According to rev-vdW-DF2, the reaction Al(CH3)3* → Al(CH3)2* + CH3* on Al-terminated RuAl(100) precovered with 2.5 (EtCp) per nm² (slab cell with a surface area of 1.61 nm²) (remark: the barrier may be far too high, as the path may not begin at the reactant's lowest pose; the saddle has no imaginary mode on a rigid slab; the layer rearranges into a higher form than its reference, and a lower one may exist; the search may have missed a lower arrangement of the layer) has a Al-C distance in the transition state (breaking bond) of 2.59 Å, a net Bader charge on the adsorbate in the transition state of -0.28 e and a zero-point correction to the forward barrier of 0.03 eV.